RbNpVO6 (C2) was studied in r²SCAN+U, where its mean Rb Bader volume equals 27.8 Å³, its mean Np Bader volume equals 15.5 Å³, its mean V Bader volume equals 7.5 Å³ and its mean O Bader volume equals 18.1 Å³. Within r²SCAN+U, NiO4Ta (I41md, tetragonal) is found to have a m_e* (∥ ab) of 5.3 m₀ and an electron effective mass along the c axis of 5.7 m₀. Within r²SCAN+rVV10, Eu4Sb2O (I4/mmm) is found to have a N_5d(E_F) of Eu in states/(eV·Eu atom) of 0.045, a N_4f(E_F) of Eu in states/(eV·Eu atom) of 0.067, a N_5s(E_F) of Sb in states/(eV·Sb atom) of 0.002, a N_5p(E_F) of Sb in states/(eV·Sb atom) of 0.019 and a N_2p(E_F) of O in states/(eV·O atom) of 0.012. Within r²SCAN, ScNiIrZn (Pmmm) is found to have an elastic constant C11 of 224 GPa, an elastic constant C12 of 149 GPa, an elastic constant C13 of 139 GPa, an elastic constant C22 of 242 GPa, an elastic constant C23 of 117 GPa and an elastic constant C33 of 234 GPa. Within r²SCAN+rVV10, C9H10HoNO9 (P-1, triclinic) is found to have an elastic constant C11 of 28.0 GPa, an elastic constant C12 of 16.6 GPa, an elastic constant C13 of 12.3 GPa, an elastic constant C22 of 36.8 GPa, an elastic constant C23 of 14.7 GPa and an elastic constant C33 of 76.1 GPa. Within HSE, B4NiO10Y2 (P21/c, monoclinic) is found to have a calculated smallest direct gap of 5.68 eV. Ba3O9Re2Sr (P63/m, hexagonal) was studied in r²SCAN, where its E(VB) − E(VB−1) in the spin channel of the valence-band maximum equals 0.00 eV. Au2Cu6Zn3 (P-1, triclinic) was studied in r²SCAN, where its N(E_F) equals 0.34 per eV per atom. Within r²SCAN, Ca2Pt3Si (P63/mmc, hexagonal) (remark: metallic, and in good metals electrons carry most of the heat) is found to have a B/G of 2.16, a longitudinal elastic wave velocity (v_l) of 4.51 km s⁻¹, a shear wave velocity of 2.41 km s⁻¹, a Debye-averaged speed of sound of 2.69 km s⁻¹, a Debye temperature of 306 K and a lower limit of lattice thermal conductivity of 0.76 W/mK. NbPdTaTi (F-43m, cubic) was studied in r²SCAN, where its λ at the reflectance dip equals 410 nm and its reflectivity at the dip equals 62 %. K6MnSe4 (P63mc, hexagonal) was studied in r²SCAN+rVV10, where its total magnetic moment per atom equals 0.0 μ_B/atom. Within r²SCAN, AlGa5Sn (P4/mmm, tetragonal) is found to have a mean atomic volume of 20 Å³/atom.